Within r2SCAN, from the optical spectrum, Bi$_{6}$Ba$_{5}$O$_{18}$ (C2/m) is found to have a plasma frequency of the conduction electrons of 3.23 eV.

Within HSE06, KDyTe₂ (#166) (remark: 4f levels left out) is found to have a calculated minimum direct band gap of 2.97 eV.

Within r2SCAN0, Lu2ZrO5 (Cmcm) is found to have a total (electronic + ionic) dielectric constant of 11.

Within Boltzmann equation in r2SCAN, CuHg2InS4 (I-42m) (temperature: 300) is found to have a mean relative phonon linewidth at 300 K (BTE, r2SCAN) of 4.00 % and a Wigner coherence term as a fraction of the total lattice thermal conductivity at 300 K (r2SCAN, Boltzmann transport) of 8.00 %.

Within r2SCAN+rVV10, a (001)-oriented BeCs$_{2}$GeTe$_{4}$ surface (C2/c) is found to have an ionization energy of 3.9 eV.

Within isotropic Eliashberg theory in r2SCAN, Nb$_{5}$Si$_{3}$ (I4/mcm) (spin-orbit: if heavy) is found to have a r2SCAN superconducting transition temperature from isotropic Eliashberg theory including any spin-orbit correction of 0.0 K.

Ti$_{2}$MgN$_{3}$ (P$\bar{3}$m1) was studied in r2SCAN, where its volume per atom equals 10 Å3/atom.

Within r2SCAN+rVV10, LiGa2AsSe2 (I-4m2) is found to have a formation energy of -0.8 eV atom⁻¹.

TiPt$_{2}$O$_{6}$ (Pnma) was studied in r2SCAN+U, at 300 K with vibrations, where its V(300 K) from r2SCAN+U including phonons equals 11.69 Å3/atom.

Within r2SCAN, PaS (Fm-3m) is found to have a site magnetic moment (max.) of 0.55 μB, a saturation magnetization of 0.22 T, a spin polarization ratio at the Fermi energy (absolute value) of 66 % and an energy advantage of parallel spin alignment over the best alternative arrangement of 15 meV per magnetic atom.

Within r2SCAN, Pt$_{3}$B$_{2}$ (R$\bar{3}$c) is found to have a G of 83 GPa and a Young's modulus of 225 GPa.

Within strained cells' stresses (r2SCAN+rVV10), PbGe2Te3 (P3m1) (temperature: 900, bands: hse06, carriers: electrons, doping: 19) is found to have an input longitudinal modulus for the AMSET calculation of 66 GPa.

WNd$_{2}$O$_{6}$ (P2$_{1}$2$_{1}$2$_{1}$) was studied in r2SCAN+U, where its bulk modulus B equals 130 GPa.

Within r2SCAN+rVV10, NbNa$_{3}$O$_{4}$ (I$\bar{4}$3m) is found to have a bulk modulus B of 77 GPa.

Cs₆ZnTl₆Ge₆ (#166) was studied in r2SCAN, where its magnetic moment equals 0.0 μB/atom.

Ta$_{4}$AlGd$_{3}$O$_{12}$ (Pm) was studied in HSE06 (remark: the magnetic order is undecided), where its magnetic moment equals 0.3 μB/atom.